NaCl-type mercury(II) sulfide by r2SCAN meta-GGA => density 9.20 g/cm³, cohesive energy 1.77 eV/atom, states at Fermi level 0.51 per eV per atom [measured: HgS (F-43m): cohesive energy 95 kcal/mol (four-coordinate structure); HgS (phase not stated): density 8.1 g/cm³]
Sr4LaPt2 (space group #15), (111) facet by r2SCAN meta-GGA => surface energy 0.52 J/m²